1. BaGa2O4 (barium gallate) in P6322: SOGGA11 conduction-band effective mass 0.44 m_e
2. Ni4LaB in P6/mmm, gallium replacing boron (GaB), 1-in-6 replacement: HSE mean density of states in a window of roughly ±0.4 eV centred on EF 0.335 states/eV per atom
3. Zn3Cd2MgO6 in Pm, indium replacing cadmium (InCd) (site 1 of 2), 1-in-4 replacement: MACE-MPA-0+D3(BJ) (machine-learned potential) substitution energy E_sub -0.8 eV
4. Mn3Ge in I4/mmm: WC mean density of states in a window of roughly ±0.4 eV centred on EF 0.658 states/eV per atom, spin polarization near EF -41.31 %, maximum local spin moment 2.569 μ_B [measured: ordered moment = 3.4 μB (D0_22, for Mn, 298 K, composition Mn3.4Ge, site I)]
5. BiRhBr6 in C2, sheet, 1 layer: TM ionisation energy 6.4 eV
6. Hf2Te3 in R-3, neutral N interstitial, 30-atom cell, Te-rich: GGA-PBEsol E_f -0.4 eV
7. In2SiS2Se in P-1: rVV10 (remark: without LO-TO splitting) maximum zone-center phonon frequency (no LO-TO splitting) 517 cm^-1
8. LaIrZn in Pnma, (100) surface, 10.6 Å film: HSE03 (remark: doubtful: it includes the strain energy of another functional's geometry) surface formation energy 1.5 J/m²
9. Ta3Al2 in P4/mbm, (100) surface, 6.9 Å film: HSE calculated band-gap energy 0.0 eV
10. Sn2Ag5Pd in P3m1, neutral tin self-interstitial (Sn_i), 32-atom simulation cell: GGA-PBEsol (remark: doubtful: the cell, or its vacuum, may be too small for this result) mean density of states in a window of roughly ±0.4 eV centred on EF 0.333 states/eV per atom
11. Ag4Pt11Ir in P4/mmm, dopant pair: middle: PET-OMat-S (machine-learned potential) pair interaction energy E_int (negative values indicate attraction) 0.045 eV
12. ordered Mg0.25Cd0.25Zn0.5O in Cmmm, neutral antisite cadmium on the zinc sublattice (CdZn), 32-atom simulation cell: DD-r2SCANH calculated maximum bandgap in the neighbourhood of the Fermi energy 3.396 eV, calculated energy gap between occupied and unoccupied states 3.396 eV
13. (010)-oriented ordered Hg0.4Zn0.6Se0.8Te0.2 surface in R3m, thickness t = 8.4 Å: rev-vdW-DF2 (remark: doubtful: it includes the strain energy of another functional's geometry) surface formation energy 0.3 J/m²
14. Co2Fe8Si in C2/m: HSEsol mean density of states in a window of roughly ±0.4 eV centred on EF 0.306 states/eV per atom, spin polarization near EF -31.57 %, maximum local spin moment 3.063 μ_B
15. (101)-oriented Cu4Ni2Ca surface in I4/mmm, thickness t = 7.6 Å: r²SCAN work function 4.6 eV
16. Pt3Ti2Zr3 in P63/mcm, neutral zirconium self-interstitial (Zr_i), 32-atom simulation cell: HSE mean density of states in a window of roughly ±0.4 eV centred on EF 0.680 states/eV per atom
17. (100)-oriented ordered PbS0.4Se0.6 surface in Immm, thickness t = 8.5 Å: r²SCAN EA 3.4 eV
18. Na2MgCoF6 in R3: rVV10+U maximum local spin moment 2.839 μ_B
19. Ga3Ba2Si in Fmmm, aluminum replacing silicon (AlSi), 1-in-4 replacement: HSE substitution energy E_sub 0.5 eV
20. ordered Sc0.125Ga0.5Al0.375N in Cm, tin replacing gallium (SnGa) (site 4 of 4), 1-in-8 replacement: r²SCAN calculated maximum bandgap in the neighbourhood of the Fermi energy 2.730 eV, calculated energy gap between occupied and unoccupied states 0.000 eV
21. (110)-oriented NiRhMg4 surface in P4/mmm, thickness t = 4.4 Å: TM mean density of states in a window of roughly ±0.2 eV centred on EF 0.650 states/eV per atom
22. Mg6Bi2N in Fm-3m: r2SCAN-L cell volume per atom 20 Å³/atom
23. Y2AlN3 in C2/m: HSE calculated band-gap energy 1.6 eV
24. 1T-NbTe2 in P-3m1, sheet, 2 layers: HSE06+D3(BJ) calculated band-gap energy 0.0 eV [measured: bulk NbTe2 (C2/m): band gap = 0 eV (a metal, no gap)]